Calculated properties

HSE06 run on monoclinic hafnium oxide (space group P2_1/c, no. 14), sulfur–scandium defect pair (S_O–Sc_Hf), in its lowest form at each charge (remark: not checked against measurements) finished: shift of the defect formation energy on -1.5% hydrostatic volume change, q = +1, Fermi level pinned at the valence band maximum = 107 meV, shift of the defect formation energy on +1.5% hydrostatic volume change, q = +1, Fermi level pinned at the valence band maximum = -117 meV, formation energy at -2% (001) biaxial strain relative to the unstrained crystal, charge state +1, Fermi level at the valence band maximum = 377 meV, formation energy at +2% (001) biaxial strain relative to the unstrained crystal, charge state +1, Fermi level at the valence band maximum = -404 meV, change in defect formation energy at -1% strain under uniaxial stress along [100], charge state +1, Fermi level at the VBM = 36 meV, change in defect formation energy at +1% strain under uniaxial stress along [100], charge state +1, Fermi level at the VBM = -38 meV
HSE06 run on α-gallium nitride, cadmium–germanium defect pair (Cd_Ga–Ge_Ga), in its lowest form at each charge (remark: not checked against measurements) finished: ΔE^f (q = 0, hydrostatic, ΔV/V_0 = -1.5%) = 133 meV, ΔE^f (q = 0, hydrostatic, ΔV/V_0 = +1.5%) = -129 meV, strain-induced shift in formation energy under -2% in-plane biaxial strain on (001), charge state q = 0 = 277 meV, strain-induced shift in formation energy under +2% in-plane biaxial strain on (001), charge state q = 0 = -282 meV, E_form(ε = -1%) − E_form(ε = 0), uniaxial σ ∥ [100], q = 0, lowest-energy orientation = 41 meV, E_form(ε = +1%) − E_form(ε = 0), uniaxial σ ∥ [100], q = 0, lowest-energy orientation = -57 meV
HSE06 run on β-Si3N4 (space group P63/m), Si on N's site next to Si on N's site, in its lowest form at each charge (remark: not checked against measurements) finished: shift of the defect formation energy on -1.5% hydrostatic volume change, q = -2, Fermi level pinned at the valence band maximum = 511 meV, shift of the defect formation energy on +1.5% hydrostatic volume change, q = -2, Fermi level pinned at the valence band maximum = -531 meV, formation energy at -2% (001) biaxial strain relative to the unstrained crystal, charge state -2, Fermi level at the valence band maximum = 836 meV, formation energy at +2% (001) biaxial strain relative to the unstrained crystal, charge state -2, Fermi level at the valence band maximum = -1018 meV, E_form(ε = -1%) − E_form(ε = 0), uniaxial σ ∥ [100], q = -2, E_F = E_V, lowest-energy orientation = -180 meV, E_form(ε = +1%) − E_form(ε = 0), uniaxial σ ∥ [100], q = -2, E_F = E_V, lowest-energy orientation = -381 meV
HSE06 run on α-alumina, chlorine–zirconium defect pair (Cl_O–Zr_Al), in its lowest form at each charge (remark: the supercell may bias an open shell's anisotropy; not checked against measurements) finished: shift of the defect formation energy on -1.5% hydrostatic volume change, q = +1, Fermi level pinned at the valence band maximum = 543 meV, shift of the defect formation energy on +1.5% hydrostatic volume change, q = +1, Fermi level pinned at the valence band maximum = -530 meV, formation energy at -2% (001) biaxial strain relative to the unstrained crystal, charge state +1, Fermi level at the valence band maximum = 1326 meV, formation energy at +2% (001) biaxial strain relative to the unstrained crystal, charge state +1, Fermi level at the valence band maximum = -1063 meV, E_form(ε = -1%) − E_form(ε = 0), uniaxial σ ∥ [100], q = +1, E_F = E_V, lowest-energy orientation = 210 meV, E_form(ε = +1%) − E_form(ε = 0), uniaxial σ ∥ [100], q = +1, E_F = E_V, lowest-energy orientation = -216 meV
HSE06 run on bixbyite yttrium oxide, germanium–silicon defect pair (Ge_Y–Si_Y), in its lowest form at each charge (remark: not checked against measurements) finished: shift of the defect formation energy on -1.5% hydrostatic volume change, q = +2, Fermi level pinned at the valence band maximum = -322 meV, shift of the defect formation energy on +1.5% hydrostatic volume change, q = +2, Fermi level pinned at the valence band maximum = 291 meV, formation energy shift for q = +2 at E_F = E_V under -2% in-plane biaxial strain on (001), energetically preferred orientation = -586 meV, formation energy shift for q = +2 at E_F = E_V under +2% in-plane biaxial strain on (001), energetically preferred orientation = 244 meV, E_form(ε = -1%) − E_form(ε = 0), uniaxial σ ∥ [110], q = +2, E_F = E_V, lowest-energy orientation = -131 meV, E_form(ε = +1%) − E_form(ε = 0), uniaxial σ ∥ [110], q = +2, E_F = E_V, lowest-energy orientation = -7 meV
HSE06 run on 4H-silicon carbide, aluminum–fluorine defect pair (Al_Si–F_i), in its lowest form at each charge (remark: not checked against measurements) finished: ΔE^f (q = 0, hydrostatic, ΔV/V_0 = -1.5%) = 278 meV, ΔE^f (q = 0, hydrostatic, ΔV/V_0 = +1.5%) = -272 meV, strain-induced shift in formation energy under -2% in-plane biaxial strain on (001), charge state q = 0 = 364 meV, strain-induced shift in formation energy under +2% in-plane biaxial strain on (001), charge state q = 0 = -364 meV, E_form(ε = -1%) − E_form(ε = 0), uniaxial σ ∥ [100], q = 0, lowest-energy orientation = 67 meV, E_form(ε = +1%) − E_form(ε = 0), uniaxial σ ∥ [100], q = 0, lowest-energy orientation = -76 meV